r²SCAN run on YScIn2N4 [C2/m] finished: lowest optical phonon frequency at Γ (imaginary shown as negative) = 121.2 1/cm, mean high-frequency relative permittivity = 8.063, orientationally averaged refractive index in the long-wavelength limit = 2.840
GGA-PBEsol run on hcp K [P63/mmc, #194] finished: Debye temperature Θ_D from the average sound velocity = 99.85 K [experimental value: K (bcc, Im-3m): Debye temperature 100 K (298 K)]
LAK run on Cu3Ni2Sr [P6/mmm, #191], keeping the SrNi2Zn3 lattice finished: spin polarisation near the Fermi level = -46.96 %, maximum local spin moment = 0.254 μB
PBEsol+DMFT run on Fe2Nb [I4/mmm, #139] finished: computed band gap E_g = 0.00 eV
PBE0 run on InZn3YO6 [R3m, #160], keeping the ScZn3InO6 lattice finished: computed minimum direct band gap = 2.725 eV
GGA-PBEsol run on SnMg3O [Pm-3m, #221] (remark: without LO-TO splitting) finished: highest optical phonon frequency at Γ = 322 1/cm
r²SCAN run on CdYCsBr6 [P312, #149] finished: volume = 41.1 Å^3/atom
WC run on ordered SrS0.25Se0.75 [Pmmm, #47] finished: computed band gap E_g = 2.15 eV
r²SCAN run on Sn3PdBa [Fmm2, #42] finished: length of lattice vector a = 6.983 Å, lattice constant b = 7.015 Å, c-axis lattice parameter = 11.16 Å, density ρ = 7.286 g cm⁻³, mean distance to the closest neighbouring atom = 2.878 Å, mean Pd–neighbor distance (5 nearest neighbors) = 2.703 Å
r²SCAN run on GaRu2Cr [Fm-3m, #225] finished: mean Fermi velocity ⟨v_F⟩ = 1.909 10⁵ m/s
HSE run on Ba2Au [R-3m] (remark: doubtful: it includes the strain energy of another functional's geometry) finished: ΔE_f = -0.49 eV/atom
revTPSS run on ScNa2SbS4 [P2/m, #10] finished: electron band mass = 0.86 m_e
optB86b-vdW run on Pb2RbCsBr6 [Pmn21, #31] finished: harmonic average of the effective mass of holes over crystal directions = 1.532 m_e
SOGGA run on AlGaCu [P4/nmm, #129] (remark: doubtful: it includes the strain energy of another functional's geometry) finished: ΔE_f = -0.12 eV/atom
MGGAC run on L12 Ni3Pd [Pm-3m] finished: DOS near E_F (about ±0.2 eV) = 1.177 states/eV per atom, spin polarisation near the Fermi level = -78.79 %, maximum local spin moment = 0.846 μB
rVV10 run on CdPbTe2 [P3m1, #156] (remark: without LO-TO splitting) finished: highest optical phonon frequency at Γ = 157 1/cm
r²SCAN-L run on ZrScSi4 [F-43m, #216] finished: computed band gap E_g = 0.00 eV
HISS run on CoNiGe2Si2 [R-3m] finished: DOS near E_F (about ±0.2 eV) = 0.163 states/eV per atom
LDA run on Y3AlO [Pm-3m] finished: ΔE_f = -1.59 eV/atom
TASK run on NbTaHf [P3m1, #156] finished: DOS near E_F (about ±0.2 eV) = 1.120 states/eV per atom, mean Fermi velocity ⟨v_F⟩ = 3.629 10⁵ m/s
GGA-PBEsol run on TaNiSi [F-43m], -1% biaxial strain in the (001) plane finished: bulk resistivity at room temperature = 59.0 μΩ cm
r²SCAN run on NbTaHf2Si2 [Immm, #71] finished: length of lattice vector a = 3.777 Å, lattice constant b = 3.859 Å, c-axis lattice parameter = 14.60 Å, density ρ = 10.72 g cm⁻³, mean distance to the closest neighbouring atom = 2.722 Å, mean Si–neighbor distance (9 nearest neighbors) = 2.754 Å
HSE run on AlMn [P4/mmm, #123] finished: total magnetic moment per atom = 1.84 μB/atom
HSE run on VPtAl2 [P4/mmm] finished: lowest optical phonon frequency at Γ (imaginary shown as negative) = 140.9 1/cm
r²SCAN run on Zn2AuCaSi [I4mm, #107] finished: volume = 18.7 Å^3/atom
GGA-PBEsol run on ZnFe2Y [R3m, #160] finished: total magnetic moment per atom = 0.62 μB/atom
r²SCAN run on HgTl2ClF [I-4m2] finished: density ρ = 7.231 g cm⁻³, mean distance to the closest neighbouring atom = 3.009 Å, mean F–neighbor distance (4 nearest neighbors) = 2.799 Å, mean Cl–neighbor distance (4 nearest neighbors) = 2.799 Å
PET-OMat-S+D3(BJ) (machine-learned potential) run on ordered Mg0.5Zn0.5O [R3m, #160], ε_[11-20] = -4.5%, uniaxial finished: volume = 11.8 Å^3/atom
PET-OMat-S (machine-learned potential) run on Cu7Pd [Fm-3m, #225] (remark: without LO-TO splitting) finished: highest optical phonon frequency at Γ = 260 1/cm
HISS run on InHgMoF6 [P312, #149] finished: maximum local spin moment = 0.633 μB
HSE run on MnHf3P4 [P3m1, #156] finished: volume = 16.3 Å^3/atom
GGA-PBEsol run on Y2Ba2AsP [Imma, #74] finished: computed band gap E_g = 0.00 eV